Computed values

We ran DFT-HSE06 on Zn3InAl5Se12 (C2, #5) and found that its calculated least direct gap is 2.74 eV and its calculated band gap with spin-orbit coupling is 2.65 eV. We ran DFT-HSE06 on MgPH (C2, #5) and found that its calculated least direct gap is 2.94 eV, its density is 1.67 g/cm³ and its energy above competing phases is 15 meV/atom. We ran r2SCAN+rVV10 on KCuS (Cmcm, #63) and found that its calculated least direct gap is 1.75 eV. When LaAgTi2O6 (R32) is calculated with DFT-HSE06, the calculated least direct gap is 3.03 eV.